Calculated properties

The neutral Hf vacancy (V(Hf)) in Hf₃As₂S₃ (P6̄2m) (24 atoms/cell) was studied in GGA-PBE, where its average DOS within approximately ±0.4 eV of the Fermi level equals 0.159 states/eV per atom.
CdBrCl (Cm) was studied in DFT-LDA, where its volume equals 24.2 Å³/atom.
Within SevenNet-0 (machine-learned potential), ordered TaNbMo₀.₅W₀.₅P₃ (Amm2) is found to have a formation energy of -0.81 eV atom⁻¹.
Within GGA-PBE, L12 AgAu₃ (Pm3̄m) is found to have an average DOS within approximately ±0.4 eV of the Fermi level of 0.285 states/eV per atom, a G_VRH of 23.42 GPa, an E_Hill of 66.19 GPa and a ΔE_mix vs. Fm3̄m Au and Fm3̄m Ag of -46.38 meV/atom.